According to G₀W₀@r²SCAN, trigonal K₂HfSe₃ (P3̄1m) (gap: G0W0) has a theoretical Eg^dir (G0W0, no excitonic effects) of 3.38 eV.
At the G₀W₀@r²SCAN level, orthorhombic sodium phosphorodithioate (Na₃PO₂S₂) (Cmc2₁) (gap: G0W0) shows a theoretical Eg^dir (G0W0, no excitonic effects) of 5.90 eV.
At the G₀W₀@r²SCAN level, Cs2SnGe3O9 (P63/m) (gap: G0W0) shows a theoretical Eg^dir (G0W0, no excitonic effects) of 6.02 eV.
According to G₀W₀@r²SCAN, triclinic disodium ditungstate (Na₂W₂O₇) (P1̄) (gap: G0W0) has a theoretical Eg^dir (G0W0, no excitonic effects) of 6.15 eV.